Calculated properties

We ran harmonic transition-state theory on optB88-vdW//rev-vdW-DF2 on hydrogen loss from adsorbed CH3CH2I (CH3CH2I* → CH2CH2I* + H*) on the Ru(0001) slab carrying 1.9 preadsorbed C5H4Me groups per nm² (A = 1.59 nm²) (remark: the same calculation in rev-vdW-DF2 missed its lab check on clean surfaces' barriers; an adsorbed state may be short-lived; the saddle is mainly another motion than the bond's breaking; further bonds break past the saddle) and found that its log10 of the backward rate constant in s⁻¹ (300 °C, per site at unit coverages) is 13.1.